PET-OMat-S (machine-learned potential) predicts that Co3 Fe3 Ni2 (P2/c, no. 13) ((2+2) SL) has a shear modulus (Hill average) of 63.03 GPa, a Young's modulus (Hill average) of 168.1 GPa, a Poisson's ratio (Hill average) of 0.333, a longitudinal speed of sound in a polycrystal of 5.418 km/s, a transverse speed of sound in a polycrystal of 2.709 km/s and an elastic Debye temperature of 404.9 K.